r2SCAN predicts that Te in place of Cu at a Σ5 symmetric tilt grain boundary in FCC Cu (boundary plane (210), tilt axis [001]) (one Te atom per 0.14 nm² of GB area, tension normal to the GB at 0 K, lateral lattice parameters fixed, 30-site bicrystal, minimum width 3.6 Å, GB spacing 12 Å, strain relative to the length of the clean bicrystal) (remark: not fully relaxed) has a radius of the largest cavity at a strain of 21%, from its centre to the nearest nucleus of 2.7 Å and a largest lateral slip between neighbouring atoms (at 21% strain) of 4.2 Å.